Calculated properties

Q: What does r2SCAN+rVV10 give for Sr_{Na} in cubic NaCrF6 (Fm-3m) (1 in 4) (remark: doubtful: the run may have ended in a false, metastable or unconverged electronic or spin state)?
A: The energy of substitution is -5.61 eV.